First-principles data

LDA predicts that TiRhAl₂ [P6̄m2, no. 187] has a K0 of 145 GPa.

MACE-MPA-0 (machine-learned potential) predicts that PbSi₆C₂Ge₅ [R3m, no. 160] has a K0 of 77 GPa.

PET-OMat-S (machine-learned potential) gives ZnHg₄S₂Te₃ [R3m, no. 160] a K0 of 40 GPa.

MACE-MPA-0 (machine-learned potential) gives Mg₂PtO₄ [Cmmm, no. 65] a K0 of 109 GPa.